## clean β-Si3N4(10-10) slab, Br atom (bonded to H, and to Si of the surface) of intact adsorbed HBr, coverage 0.76 per nm²
r2SCAN+rVV10 results
remark: at best metastable, as a reacted form is lower
bond length Br-H: 1.44 Å
bond length Br-Si (to the surface): 2.63 Å
height above the adsorbate-free surface's top heavy atom: 2.7 Å